First-principles data

Crystal, Space group, Case, Functional, Calculated band gap E_g [eV]
KNa2Ag3SbP, "R3m, no. 160", -, HISS, 1.2
Sn2HfTe6, "C2/m, no. 12", same cell size and shape as Sn2TiTe6, HSE03+SOC, 0.0